At the r2SCAN+rVV10 level, C₇H₁₄CuN₄S₂ (space group P2₁) shows a mean Bader charge (Cu) of 1.11 e, a mean Bader charge (C) of 0.32 e, a mean Bader charge (N) of -1.25 e, a mean Bader charge (H) of 0.10 e and a mean Bader charge (S) of 0.17 e.